Co4 Fe1 (110) [I4/mmm, #139], 6.9 Å thick | revPBE | net moment 1.92 μB/atom
L12 Fe₃Pt (111) [Pm-3m, #221], 4.3 Å thick | DFT (PBE) | net moment 2.31 μB/atom
zincblende Sn₀.₅Ge₀.₅ (110), H-passivated thin film, t = 4.3 Å | DFT (PBEsol) | distance between the film's outermost nuclei other than H 2.107 Å | shortest distance between two atoms other than H 2.607 Å
Tl2VCS [P-6m2], Pb substituting for Tl, 12.5% Pb | DFT (PBE) | lattice constant a 3.519 Å | lattice constant c 9.604 Å | mean distance from the doped site to its 4 nearest neighbours 2.753 Å | change in volume per atom 0.684 %